Calculated properties

crystal  symmetry  theory  result
MoWCr2N2  P4mm  PBE  volume 10.8 Å³/atom
PtSe8Sn3  C2/m, no. 12  rev-vdW-DF2  lattice constant a 11.77 Å; lattice constant b 7.669 Å; lattice constant c 6.649 Å; density 6.546 g/cm³; mean distance to the nearest neighbour 2.617 Å; β of the conventional cell 90.08 °